Computed values

DFT-r2SCAN predicts that cadmium impurity at the (11-21)[1-100] symmetric tilt boundary in hexagonal close-packed titanium (Ti substitutional site, 3.9 Å off the boundary plane, 1 solute/0.74 nm²) (remark: this method missed its lab check) has a segregation energy from a substitutional site in bulk Ti (negative if bound) of 0.13 eV.